DFT results

## the aqueous cleavage of the Ge-H bond of GeH(GeH3)(OH)-H (a cluster model of germanium) by F⁻, 3 further explicit waters, etchant at 1 mol/L, an alternative to the lowest path found, associative path
LC-ωPBE-D3(BJ)/SMD//B3LYP-D4 results
remark: this method missed its lab check; ωB97M-V's barriers for Ge and SiGe are far above those from measured etch rates
free energy of activation ΔG$_{act}$ (25 °C, max. rise from reactants or any prior minimum): 162.0 kJ/mol

## Hf(HCl)(NH$_{2}$)Cl$_{3}$* → Hf(NH$_{2}$)Cl$_{3}$* + HCl* on Hf/N-terminated HfN(100)
harmonic transition-state theory on r²SCAN+rVV10//rev-vdW-DF2 results
remark: the same calculation in rev-vdW-DF2 missed its lab check on barriers; the program warned about an electronic state; freeing the products takes more than this barrier; a reactant or product has no intact minimum
lg(k$_{fwd}$/s⁻¹) at 200 °C: 9.6
lg(k$_{fwd}$/s⁻¹) at 300 °C: 10.1
lg(k$_{fwd}$/s⁻¹) at 400 °C: 10.4

## Ge(100)-(2×1):H with one H per dimer Ge, ordered monolayer of the alkyne C10H18 (Ge-H* + R-C≡CH → Ge-CH=CHR*, R = octyl), coverage 3.13 molecules nm⁻², 1 per surface cell
rev-vdW-DF2 results
remark: this kind of calculation missed its lab check
adlayer thickness from the outermost atom of the uncoated surface to that of the adsorbates, disregarding hydrogen: 7.7 Å

## AlN(10$\bar{1}$0) slab with a single H adsorbed on every top-layer N and a single OH on every top-layer Al, band of the N-H stretch of weakly hydrogen-bonded NH bonded to three Al (6 modes per cell), 0.9 nm² surface cell
r²SCAN+rVV10 results
remark: not checked against measurements
IR band intensity per simulation cell (electric field along the surface normal): 96 km/mol

## (110)-oriented Si with H surface termination, band of the bend of SiH bonded to three Si (4 modes per cell) at the reacting site before the step H* + H* → H2(g) (at two bonded surface atoms (Si-H and Si-H)), 1.3 nm² surface cell
r²SCAN+rVV10 results
min. harmonic freq. in the band: 610 cm⁻¹
upper end of the band's harmonic frequency range: 645 cm⁻¹

## the gas-phase dissociation RuI2(CO)3⁺ (rearranged) → RuI2(CO)2⁺ + CO
ωB97M-V//ωB97X-D3(BJ) results
remark: not checked against measurements
dissociation energy D_0: 1.55 eV

## Pca2₁ Hf$_{0.5}$Zr$_{0.5}$O$_{2}$ with 6.25% Ti on the cation sites, (001) thin film, in-plane biaxial strain +2%, one Hf$_{15}$Zr$_{15}$Ti$_{2}$O$_{64}$ quasirandom supercell, homogeneous ferroelectric switching along the Pbcm path in which O²⁻ penetrates the cation planes
r²SCAN results
remark: the same calculation in r2SCAN+rVV10 missed its lab check; real films switch at far lower fields
intrinsic coercive field for forward switching, from the steepest slope of the energy path: 15.8 MV/cm
intrinsic E$_{c}$ from the steepest slope of the path (backward): 15.8 MV/cm

## R-stacked bilayer H-MoTe$_{2}$ along the AbA BcB → AbA CaC sliding path, anion sites in capitals, lowest plane first, at a biaxial strain of -1%
LDA results
remark: not checked against measurements
lattice parameter fixed to that of the isolated monolayer at the same strain: 3.430 Å
electrostatic potential step change (top − bottom, in vacuum): 125.3 mV
magnitude of ΔP_2D/2 on switching (out-of-plane dipole per unit area): 0.555 pC/m
activation energy for interlayer sliding: 24.66 meV per unit cell
sliding energy barrier per unit area: 2.421 meV Å⁻²
interlayer shear strength: 627 MPa